First-principles data

W on Hf's site next to interstitial O in monoclinic HfO2 (space group P21/c) (charge -1, spin 1/2, about C1 symmetry, nucleus: O with 1 W at 1.96 Å and 3 Hf at 2.18 to 2.83 Å, 1.96 Å from the atom with the most spin) was studied in hybrid DFT (HSE06), where its oxygen-17 hyperfine interaction tensor eigenvalue closest to zero equals 3.67 MHz, its intermediate-magnitude principal value of the ¹⁷O hyperfine tensor equals 6.43 MHz, its largest-magnitude principal value of the ¹⁷O hyperfine tensor equals -13.4 MHz and its core correction A_1c to the ¹⁷O Fermi-contact hyperfine coupling equals 2.31 MHz. A Ca–F defect pair (CaAl–FO) in α-alumina (space group #167) (charge +2, spin 1, about C1 symmetry, nucleus: O with 4 Al at 1.88 to 2.13 Å and 1 O at 2.14 Å, 7.11 Å from the atom with the most spin) was studied in hybrid DFT (HSE06), where its oxygen-17 hyperfine interaction tensor eigenvalue closest to zero equals 11.0 MHz, its intermediate-magnitude principal value of the ¹⁷O hyperfine tensor equals 11.1 MHz, its largest-magnitude principal value of the ¹⁷O hyperfine tensor equals -108 MHz and its core correction A_1c to the ¹⁷O Fermi-contact hyperfine coupling equals 33.3 MHz. A Ga–N defect pair (GaZr–NO) in monoclinic zirconia (space group #14) (charge +3, spin 1/2, on the O site with 3 Zr at a mean 2.09 Å, about C1 symmetry, nucleus: O with 1 Ga at 1.91 Å and 3 Zr at 2.21 to 2.29 Å, 2.72 Å from the atom with the most spin) was studied in hybrid DFT (HSE06), where its oxygen-17 hyperfine interaction tensor eigenvalue closest to zero equals 0.00 MHz, its intermediate-magnitude principal value of the ¹⁷O hyperfine tensor equals 0.17 MHz, its largest-magnitude principal value of the ¹⁷O hyperfine tensor equals -7.04 MHz and its core correction A_1c to the ¹⁷O Fermi-contact hyperfine coupling equals 1.73 MHz.